DFT results

crystal  method  remark  result
Re adatom on Ni(111)  transition-state theory on r2SCAN+rVV10 with RPBE's prefactor  this method missed its lab check on barriers; functionals disagree on its spin  hopping rate per path in the easiest direction at 25 °C 5.4e+10 s⁻¹
isolated Co adatom on 2 ML of pseudomorphic Pd on Ru(0001)  transition-state theory on RPBE with r2SCAN+rVV10's prefactor  not checked against measurements; the added element's arrangement is assumed; only a scale, as the barrier is under 3 kT  hopping rate per path in the easiest direction at 250 °C 1.4e+11 s⁻¹; hopping rate per path in the easiest direction at 400 °C 2.4e+11 s⁻¹